## GaN, defect pair of substitutional Fe on the Ga site and substitutional Mg on the Ga site, charge 0, spin 2, about Cs symmetry, nucleus: Ga with 4 N at 1.91 to 1.98 Å, 3.21 Å from the atom with the most spin, mean of 2 alike
HSE06 hybrid DFT results
remark: the isotropic part lacks core polarization
isotropic hf interaction constant a of ⁶⁹Ga: 10.2 MHz
anisotropic part (A∥ − a_iso)/2 of the ⁶⁹Ga hyperfine interaction: 1.09 MHz